O_i near the SiO2/4H-SiC interface, polar (0001) and (000-1) faces, 3.9 Å into a-SiO2 from interface 2 (C-face 4H-SiC(000-1)/SiO2), coordinated by 2 Si in charge state 0, by 2 Si in charge state -2 / TASK (remark: one site in one model; one charge is only metastable; includes a wider rearrangement of the stack; its rebonding leaves an atom further out short of a bond; the defect moves or rebonds away from this site; not converged with the cell's size; its depth differs with its charge; the same calculation in HSE06 missed its lab check) / Fermi level above the 4H-SiC VBM at which charge states -1 and -2 have equal formation energy -0.44 eV